First-principles data

Formula  System  Functional  Remark  Result
amorphous InGaZnO4  O atom (bonded to 2 Ga and 1 Zn; 3.03 Å from the defect) at interstitial H (charge -1; as H on metal; nearest metals Zn at 1.7 Å, Zn at 1.7 Å, In at 2.6 Å, Ga at 3.3 Å and Zn at 3.3 Å)  HSE06 on r2SCAN geometries  such values missed their lab check; a learned potential made the glass; usually not the lowest form at this charge  ¹⁷O quadrupolar coupling constant C_Q 4.60 MHz
methylated amorphous SiO2 (a model of SiOCH), with 2.8 Si-CH3 and 1.4 OH per nm²  tetrakis(dimethylamido)hafnium adsorbed on a full inhibitor layer of bis(dimethylamino)dimethylsilane (bound by SiMe2(NMe2)2 + H* → SiC4H12N* + C2H7N; 0.7 per nm²), 1.45 nm² cell  transition-state theory on HSE06-D3(BJ)//r2SCAN+rVV10  not checked against measurements; one patch of a glass that a learned potential made; the slab may have a lower form; with estimated vibrations  Arrhenius activation energy of molecular desorption at 250 °C 0.82 eV; log10 k_des (k_des in s⁻¹) for desorption of the intact molecule at 150 °C 9.2; log10 k_des (k_des in s⁻¹) for desorption of the intact molecule at 250 °C 11.2; log10 k_des (k_des in s⁻¹) for desorption of the intact molecule at 350 °C 12.4